Calculated properties

When the O atom (of those within 4 Å) whose 1s level changes most at an O vacancy holding one H (charge -1; with two electrons trapped on metals) in amorphous In-Ga-Zn oxide (In:Ga:Zn = 1:3:2) is calculated with r2SCAN meta-GGA (remark: such values missed their lab check; a learned potential made the glass; some sites may ionize in a larger cell; some sites aren't minima in HSE06; some sites include a lasting rearrangement of the glass; most sites are probably less stable than at charge +1), the mean abs(C_Q) of ¹⁷O bonded to 1 In and 2 Ga (3 sites) is 4.75 MHz and the mean absolute value of C_Q(O-17) over the 3 sites bonded to 1 In, 1 Ga plus 1 Zn is 4.48 MHz.